Computed values

r²SCAN gives a Ca–vacancy defect pair (Ca_{Hf}–V_{O}) in monoclinic HfO2 (oxygen site having 3 hafnium neighbours, mean distance 2.08 Å, excess of spin-up over spin-down worth 0 μB at charge 0 and 1 μB at charge -1, charge -1 relaxed to a metastable form) a generalised configuration coordinate offset ΔQ between the 0 and -1 charge states of 3.45 amu^½ Å and a ΔR_max between charge states 0 and -1 of 0.30 Å.

r²SCAN on r²SCAN+rVV10 geometries predicts that a C atom (in a molecule with no bond to the surface; bonded to 3 H and C; one of 3 alike) of intact adsorbed tBuOH on α-cristobalite SiO2(101) surface with 4.9 single silanol groups per nm² (adsorbate coverage of 0.61 per nm²) has a ground-state QTAIM charge of C of -0.01 e, an atoms-in-molecules (AIM) charge on C with the core vacancy present and its charge counted of -1.11 e, an adsorbate Bader electron gain in the core-hole state (overstates charge transfer) of 0.05 and a CLS_max − CLS_min for C 1s over like atoms (initial state) of 0.06 eV.

r²SCAN gives a C–Mg defect pair (C_{Al}–Mg_{Al}) in sapphire (Al2O3) (lowest formation energy configuration for each q) (remark: the supercell may bias an open shell's anisotropy; not checked against measurements) a min eig(P_ij), elastic dipole tensor, q = -1, E_F − E_VBM = 0 (positive for expansion) of 3.0 eV, a P_2 (principal elastic dipole components ordered P_1 ≤ P_2 ≤ P_3, positive = expansive), q = -1, E_F = E_VBM of 5.4 eV and a highest principal component of the elastic dipole tensor, P_max (charge state -1, Fermi level at the valence band maximum, positive for expansion of the host) of 9.1 eV.